First-principles data

hexagonal SnCo3CaGe in P-6m2, no. 187, on the lattice of CaRh3SnGe
functional: HSE06 hybrid DFT
electronic density of states near the Fermi level (within about 0.2 eV): 0.452 states/eV per atom
largest local spin magnetic moment μ_spin: 2.003 μB

Ag2ZnCd in I-4m2, on the lattice of Ag2ZnIn
functional: HSE06 hybrid DFT
electronic density of states near the Fermi level (within about 0.2 eV): 0.248 states/eV per atom
average v_F: 14.82 10⁵ m/s

tetragonal Al3Au4Hf in P4/mmm, no. 123
functional: MS-B86bl
electronic density of states near the Fermi level (within about 0.2 eV): 0.247 states/eV per atom

tetragonal MoNbN in P4/nmm, no. 129
functional: vdW-DF3-opt2
electronic density of states near the Fermi level (within about 0.2 eV): 0.307 states/eV per atom

Nb2WTaC4 in Cm
functional: r2SCAN+SOC
electronic density of states near the Fermi level (within about 0.2 eV): 0.610 states/eV per atom

Ca4Ag in I4/m
functional: HSE06 hybrid DFT
electronic density of states near the Fermi level (within about 0.2 eV): 0.781 states/eV per atom

orthorhombic SnAg3 in Pmm2, no. 25
functional: MS-B86bl
remark: doubtful: it relaxed to a cell whose proportions differ from the given one's by over 8%
electronic density of states near the Fermi level (within about 0.2 eV): 0.298 states/eV per atom
average v_F: 9.734 10⁵ m/s

Mn2FeSi in Pmmm
functional: PBEsol+SOC
remark: doubtful
electronic density of states near the Fermi level (within about 0.2 eV): 0.826 states/eV per atom
largest local spin magnetic moment μ_spin: 2.261 μB
max. abs. orbital moment on a single atom: 0.012 μB